Computed values

r²SCAN+SOC predicts that the (010) surface of BaPtAuBiSb (space group P21/m) (9.6 Å film) (remark: doubtful: it includes the strain energy of another functional's geometry) has a surface energy of 0.59 J/m². optB86b-vdW gives the (001) surface of Sc3SeS2 (space group #71) (5.6-Å-thick slab) (remark: doubtful: it includes the strain energy of another functional's geometry) a surface energy of 1.39 J/m². GGA-PBEsol predicts that the (100) surface of Ca6ZnGa (space group #139) (7.8-Å-thick slab) has a surface energy of 0.62 J/m². GGA-PBEsol gives the (110) surface of Mg5AgSn4 (space group #123) (9.4-Å-thick slab) a surface energy of 0.59 J/m². GGA-PBEsol gives the (101) surface of Zr4CuAs (space group #124) (6.2-Å-thick slab) a surface energy of 1.84 J/m². r²SCAN+SOC gives the (110) surface of IrRh3 (space group Pmmm) (4.4 Å film) a surface energy of 2.30 J/m². r²SCAN predicts that the (110) surface of Ti2GeO6 (space group #15) (7.7-Å-thick slab) (remark: doubtful: it includes the strain energy of another functional's geometry) has a surface energy of 0.25 J/m². HSE predicts that the (010) surface of Mg2Cd2HgS5 (space group #8) (8.2-Å-thick slab) has a surface energy of 0.44 J/m². HSE gives the (11-20) surface of La2CuZnSi2 (space group #187) (8.3-Å-thick slab) (remark: doubtful: it includes the strain energy of another functional's geometry) a surface energy of 1.30 J/m². MACE-MPA-0 (machine-learned potential) gives the (100) surface of CrFeCo2 (space group I-4m2) (3.5 Å film) a surface energy of 2.37 J/m². GGA-PBEsol predicts that the (10-10) surface of Mg2Ga (space group #189) (6.7-Å-thick slab) has a surface energy of 0.82 J/m². GGA-PBEsol predicts that the (110) surface of Ti3Co5Al2 (space group #123) (8.2-Å-thick slab) has a surface energy of 2.01 J/m². r²SCAN+D3(BJ)-ATM predicts that the (100) surface of tetragonal zircon BiVO4 (space group I41/amd) (11.0 Å film) has a surface energy of 0.48 J/m². LDA gives the (100) surface of YSc4N5 (space group I4/m) (14.4 Å film) (remark: doubtful: it includes the strain energy of another functional's geometry) a surface energy of 1.87 J/m². r²SCAN gives the (010) surface of ordered Hf0.5Ti0.5Ge2 (space group #38) (5.6-Å-thick slab) (remark: doubtful: it includes the strain energy of another functional's geometry) a surface energy of 1.75 J/m². HSE predicts that the (11-20) surface of CsLiTeCl6 (space group P312) (9.9 Å film) (remark: doubtful: it includes the strain energy of another functional's geometry) has a surface energy of 0.18 J/m². PET-OMat-S (machine-learned potential) predicts that the (10-10) surface of TiFeP (space group #189) (10.2-Å-thick slab) has a surface energy of 2.33 J/m². optPBE-vdW gives the (111) surface of L12 TaRh3 (11.1-Å-thick slab) (remark: doubtful: it includes the strain energy of another functional's geometry) a surface energy of 2.51 J/m². LDA gives the (010) surface of Pb5SSe3Te (space group #8) (6.5-Å-thick slab) (remark: doubtful: it includes the strain energy of another functional's geometry) a surface energy of 0.52 J/m². HSE predicts that the (100) surface of Au8Zn2Sn (space group C2/m) (14.1 Å film) (remark: doubtful: it includes the strain energy of another functional's geometry) has a surface energy of 0.98 J/m². HSE gives the (010) surface of arsenopyrite-type FeAsTe (6.0-Å-thick slab) a surface energy of 1.02 J/m². HISS predicts that the (11-20) surface of ordered Hg0.75Zn0.25Te (space group #160) (6.8-Å-thick slab) (remark: doubtful: it includes the strain energy of another functional's geometry) has a surface energy of 0.20 J/m². HSE predicts that the (11-20) surface of CaAu2AgAl2 (space group #164) (4.4-Å-thick slab) (remark: doubtful: it includes the strain energy of another functional's geometry) has a surface energy of 1.00 J/m². PET-MAD-S 1.6 (machine-learned potential) predicts that the (100) surface of Na3Tl2Br5 (space group C2/m) (6.3 Å film) has a surface energy of 0.25 J/m². r²SCAN+SOC predicts that the (0001) surface of Pt2Au (space group #164) (13.9-Å-thick slab) has a surface energy of 1.51 J/m². HSE gives the (110) surface of Fe4ZnGa (space group #12) (3.5-Å-thick slab) (remark: doubtful: it includes the strain energy of another functional's geometry) a surface energy of 2.01 J/m². GGA-PBEsol gives the (100) surface of PdFeOTe (space group #129) (7.7-Å-thick slab) a surface energy of 0.81 J/m². r²SCAN gives the (010) surface of Cd3ZnS3Se (space group Cm) (8.1 Å film) a surface energy of 0.36 J/m². GGA-PBEsol gives the (100) surface of YScAs (space group #129) (4.1-Å-thick slab) a surface energy of 1.27 J/m². GGA-PBEsol predicts that the (110) surface of AgMnBr3 (space group #12) (11.5-Å-thick slab) has a surface energy of 0.14 J/m². SCAN predicts that the (11-20) surface of Cs2SiH6 (space group P-3m1) (11.5 Å film) (remark: doubtful: it includes the strain energy of another functional's geometry) has a surface energy of 0.33 J/m². GGA-PBEsol gives the (10-10) surface of hexagonal YH3O3 (10.8-Å-thick slab) a surface energy of 0.34 J/m².